Calculated properties

Q: What does r²SCAN+rVV10 give for CsKCaI4 [I4mm]?
A: The E_form is -1.7 eV per atom.

Task: estimate the r2SCAN result for Ca3Cr3N5 [P-1].
Answer: E_form -0.9 eV per atom

Q: What does r2SCAN give for PbUV2O9 [P2_1/c]?
A: The E_form is -2.6 eV per atom.

Task: estimate the r2SCAN result for CoIr2Zn [R3m].
Answer: E_form -0.1 eV per atom

Q: What does r²SCAN+rVV10 give for C22H20Mn2N4O12P2 [P-1]?
A: The E_form is -0.6 eV per atom.

Q: What does r2SCAN give for Y2Ni4CuAs3 [P-4m2]?
A: The E_form is -0.8 eV per atom.

Task: estimate the r²SCAN+rVV10 result for NiGeSe3 [C2/m].
Answer: E_form -0.3 eV per atom

Task: estimate the r²SCAN+rVV10 result for MgSb2 [Immm].
Answer: E_form -0.1 eV per atom

Q: What does r2SCAN give for Ru2ZnP [Cmcm]?
A: The E_form is -0.4 eV per atom.

Task: estimate the r²SCAN+rVV10 result for C14H12O5 [P-1].
Answer: E_form -0.3 eV per atom

Task: estimate the r2SCAN result for Pt8In [I4/mmm].
Answer: E_form -0.2 eV per atom

Q: What does r²SCAN+rVV10 give for La4SnSbSe2 [P2/m]?
A: The E_form is -1.8 eV per atom.

Q: What does r²SCAN+U+rVV10 give for Ag3MnI2Cl6 [C2/m]?
A: The E_form is -0.7 eV per atom.

Q: What does r²SCAN+rVV10 give for KAg2PSe4 [I-42m]?
A: The E_form is -0.5 eV per atom.

Q: What does r²SCAN+rVV10 give for Ba3Ta2S7 [I4/mmm]?
A: The E_form is -1.9 eV per atom.

Q: What does r2SCAN give for MnPdAuZn [I-4m2]?
A: The E_form is -0.4 eV per atom.